First-principles data

Ni<sub>5</sub>SiP (space group P4/mmm) was studied in r²SCAN, where its interband ε2 (0.5 eV) equals 43, its interband ε2 (0.75 eV) equals 29, its interband ε2 (1 eV) equals 55, its interband ε2 (1.25 eV) equals 48, its interband ε2 (1.5 eV) equals 38 and its interband ε2 (2 eV) equals 19.

Ba2Pt6ZnSn (space group C2/m) was studied in r²SCAN, where its interband ε2 (0.5 eV) equals 44, its interband ε2 (0.75 eV) equals 31, its interband ε2 (1 eV) equals 19, its interband ε2 (1.25 eV) equals 19, its interband ε2 (1.5 eV) equals 20 and its interband ε2 (2 eV) equals 21.